Computed values

r2SCAN + spin-orbit coupling predicts that Rb$_{3}$As (trirubidium arsenide) (P6$_{3}$/mmc) (remark: The undoped crystal's own electrons and holes change the coefficient by 10 μV/K or more up to 10¹⁹ per cm³ at 300 K, up to 10²⁰ at 600 K and up to 10²¹ at 900 K, and the second set's often at heavier doping and lower temperature too. Those values, of which some even have their sign reversed, hang on the gap, and on giving electrons and holes the same relaxation time. r2SCAN usually makes a gap too narrow. HSE06 gives these bands a gap of 0.39 eV) has an equilibrium electron-hole pair density of the undoped crystal at 300 K of 4.8e+17 cm^-3, an equilibrium electron-hole pair density of the undoped crystal at 600 K of 8.9e+18 cm^-3 and an equilibrium electron-hole pair density of the undoped crystal at 900 K of 3e+19 cm^-3.
r2SCAN + spin-orbit coupling predicts that half-Heusler ErNiSb (F-43m) (remark: The undoped crystal's own electrons and holes change the coefficient by 10 μV/K or more up to 10¹⁹ per cm³ at 600 K and up to 10²⁰ at 900 K, and the second set's often at heavier doping and lower temperature too. Those values hang on the gap, and on giving electrons and holes the same relaxation time. In the DFT code and without spin-orbit coupling, HSE06 gives these bands a gap of 0.42 eV) has an equilibrium electron-hole pair density of the undoped crystal at 300 K of 3.3e+16 cm^-3, an equilibrium electron-hole pair density of the undoped crystal at 600 K of 3.4e+18 cm^-3 and an equilibrium electron-hole pair density of the undoped crystal at 900 K of 2.1e+19 cm^-3.